With r²SCAN with HSE06 band edges, we obtain for Cu_Zn in zinc selenite (space group #62) a unpaired electrons (charge +1) of 2, a unpaired electrons (charge 0) of 1 and a unpaired electrons (charge -1) of 0.00.
Calculations on Li_Sr in SrMgP3O2N5 (space group #14) with r²SCAN with HSE06 band edges (remark: further charges may be stable) yield a unpaired electrons (charge 0) of 1 and a unpaired electrons (charge -1) of 0.00.
With r²SCAN with HSE06 band edges, we obtain for Si_N in rock-salt aluminium nitride (remark: further charges may be stable) a unpaired electrons (charge +3) of 0.00, a unpaired electrons (charge +2) of 3, a unpaired electrons (charge +1) of 2, a unpaired electrons (charge 0) of 1 and a unpaired electrons (charge -1) of 0.00.
Calculations on Al on P's site in Ca3AlP3 (space group Pnma) (site 4c at 0.04 0.25 0.35) with r²SCAN with HSE06 band edges yield a unpaired electrons (charge +2) of 0.00, a unpaired electrons (charge +1) of 1, a unpaired electrons (charge 0) of 2 and a unpaired electrons (charge -1) of 1.